Calculated properties

| Formula | Space group | System | Functional | Remark | Result |
|---|---|---|---|---|---|
| rhombohedral Sr3Ni4(0001) surface | R-3m, #166 | slab: large | RPBE | - | E_ads(H) from RPBE -0.49 eV; CO adsorption energy (RPBE) -0.39 eV; ΔE(*H) − ΔE(*CO) (GGA-RPBE) -0.10 eV |
| tetragonal TaW2C(001) surface | P4/nmm, #129 | slab: large | RPBE | - | E_ads(H) from RPBE -0.23 eV |
| Fe4Ni18AlB6 | Imm2 | (011) surface | RPBE | - | E_ads(H) from RPBE -0.52 eV; OH adsorption energy (RPBE) -0.22 eV; ΔE(*H) − ΔE(*OH) (GGA-RPBE) -0.29 eV |
| monoclinic HfZrPd2Au4(010) surface | P2/c, #13 | - | RPBE | - | E_ads(H) from RPBE -0.01 eV |
| tetragonal Pd2Pt2Cu5Au11(001) surface | P4/mmm, #123 | - | RPBE | - | E_ads(H) from RPBE 0.17 eV; E_ads(O) from RPBE 2.72 eV; hydrogen adsorption energy minus oxygen adsorption energy calculated with the RPBE functional -2.54 eV |
| monoclinic Rh5IrSe8(100) surface | P2, #3 | slab: large | RPBE | - | E_ads(H) from RPBE -0.25 eV; E_ads(S) from RPBE -0.78 eV; hydrogen adsorption energy minus sulfur adsorption energy calculated with the RPBE functional 0.54 eV |
| orthorhombic SrLaPTe(100) surface | Pmmn, #59 | - | RPBE | relaxed again to a volume 10% larger than its try's | E_ads(H) from RPBE 0.56 eV |
| Ni3Si | I-4 | (110) surface | RPBE | - | E_ads(H) from RPBE -0.25 eV; OH adsorption energy (RPBE) -0.18 eV; ΔE(*H) − ΔE(*OH) (GGA-RPBE) -0.07 eV |